DFT results

HISS+SOC run on CsLiCu2Br4 [I222] finished: calculated minimum vertical band gap = 4.923 eV, hole effective mass (harmonic mean over directions) = 1.566 m₀
PBE0 run on MgV2O2F6 [C2], neutral F interstitial, 33-atom cell finished: calculated energy gap between occupied and unoccupied states = 1.600 eV, M_tot per cell = 5 μ_B, highest spin magnetic moment among all atomic sites = 0.858 μ_B
r²SCAN run on Al4AsSb3 [I-42m] finished: Debye temperature from elastic constants = 319.5 K
r²SCAN run on TaW2Mo [P4mm] finished: near-Fermi-level density of states (DOS, window half-width ≈ 0.2 eV) = 0.387 states/eV per atom, average vF = 7.680 10⁵ m/s
HISS run on Ti3PtSi4 [Pm], neutral Si vacancy defect (site 3 of 4), supercell of 32 atoms finished: near-Fermi-level density of states (DOS, window half-width ≈ 0.4 eV) = 0.337 states/eV per atom
HSEsol run on ScZrPSe [R3m] finished: near-Fermi-level density of states (DOS, window half-width ≈ 0.4 eV) = 0.249 states/eV per atom
GGA-PBEsol run on Ag2CdSiS2Se2 [Fmm2] finished: frequency of the lowest Γ-point optical mode (negative values denote imaginary frequencies) = 29.90 cm-1
r²SCAN run on YbRu2Si2, slab cut parallel to the (100) plane, around 8 Å in thickness (remark: 4f levels left out) finished: calculated band gap Eg = 0.00 eV
r²SCAN run on TiMo7 [P2/m], neutral Mo vacancy defect (site 2 of 4), supercell of 32 atoms finished: near-Fermi-level density of states (DOS, window half-width ≈ 0.4 eV) = 0.691 states/eV per atom
HSE run on Ba2MgAsSb [Cmc2_1], (1 0 0) surface plane, 7.1 Å thick finished: calculated band gap Eg = 0.88 eV
HSE run on Hf13Re2Te10 [P1], near pair (remark: doubtful: it includes the strain energy of another functional's geometry) finished: defect–defect interaction energy (negative if attractive) = 1.524 eV
MGGAC run on Fe2AlSi [P4/mmm], (1 1 0) surface plane, 7.9 Å thick finished: E_vac − EF = 4.73 eV